rev-vdW-DF2 run on IrH(PF3)4* dissociation into IrH(PF3)3* and PF3* on Ir(111) with 5.6 preadsorbed CO per nm², 1.61 nm² cell (remark: this method missed its lab check on clean surfaces' barriers; an adsorbed state may be short-lived; no saddle was found on the path) finished: E_a along the proposed path (from the adsorbed reactant) = 0.86 eV
r²SCAN+rVV10//rev-vdW-DF2 run on Al(C2H5)3* → Al(C2H5)2* + C2H5* on CH2CHCH2-precovered (2.9 nm⁻²) Al/Ir-terminated IrAl(110), 1.02 nm² cell (remark: the same calculation in rev-vdW-DF2 missed its lab check on clean surfaces' barriers; an adsorbed state may be short-lived; it may split as it lands; the barrier may be too high, as the path starts above the reactants' lowest state; the layer rearranges into a higher form than its reference, and a lower one may exist; no saddle was found on the path) finished: E_a along the proposed path (from the adsorbed reactant) = 0.82 eV
r²SCAN+rVV10//rev-vdW-DF2 run on reaction Hf(HN(CH3)2)(N(CH3)2)3(NH)* → Hf(N(CH3)2)3(NH)* + HN(CH3)2* on Hf/N-terminated HfN(100) (remark: the same calculation in rev-vdW-DF2 missed its lab check; no saddle was found on the path) finished: E_a along the proposed path (from the adsorbed reactant) = 0.69 eV
optB88-vdW//rev-vdW-DF2 run on *SiClOCH(CH3)2 → *SiOCH(CH3)2 + *Cl on the Si/Ti-terminated Ti5Si3(0001) facet (remark: the same calculation in rev-vdW-DF2 missed its lab check; the program warned about an electronic state; the barrier may be far too high, as the top wasn't joined to the reactant; no saddle, as the path falls straight to the products) finished: E_a along the proposed path (from the adsorbed reactant) = 0.96 eV
optB88-vdW//rev-vdW-DF2 run on the reaction Zn(C2H5)2* → Zn(C2H5)* + C2H5* on Mo(110) precovered with 2.3 (Cp) per nm², 1.75 nm² cell (remark: the same calculation in rev-vdW-DF2 missed its lab check on clean surfaces' barriers; no saddle was found on the path) finished: E_a along the proposed path (from the adsorbed reactant) = 0.10 eV, peak energy of the proposed reaction pathway with respect to the gaseous reactant = -1.50 eV
r²SCAN+rVV10//rev-vdW-DF2 run on SiBr3N(CH3)2* → SiBr2N(CH3)2* + Br* on the Si/Ti-terminated C54-TiSi2(131) surface (lattice parameters a < b < c) (remark: the same calculation in rev-vdW-DF2 missed its lab check; no saddle was found on the path) finished: E_a along the proposed path (from the adsorbed reactant) = 0.06 eV, peak energy of the proposed reaction pathway with respect to the gaseous reactant = -1.33 eV
r²SCAN+rVV10//rev-vdW-DF2 run on dissociation of adsorbed SiH3CH3 into adsorbed CH3 and SiH3 on the Co/Si-terminated CoSi(100) surface bearing 2.6 acetylacetonate (acac) per nm², 1.56 nm² cell, acac: acetylacetonate (remark: the same calculation in rev-vdW-DF2 missed its lab check on clean surfaces' barriers; no saddle, and the path may rise further; the slab's lower magnetic state isn't used) finished: E_a along the proposed path (from the adsorbed reactant) = 0.97 eV, height of the proposed path's energy maximum above the individually adsorbed products = 0.42 eV, peak energy of the proposed reaction pathway with respect to the gaseous reactant = 0.61 eV